DFT results

Compound; Space group; Case; Functional; Remark; Br 3d XPS chemical shift vs. Br on the Te site (q = +1) [eV]
zinc-blende CdTe; F-43m; Br on Te's site next to a vacancy of Cd, charge -1, atom: Br with 3 Cd at 2.84 Å, part of the defect; PBEsol ΔSCF on r²SCAN geometries; such values missed their lab check, which had only other elements; -0.64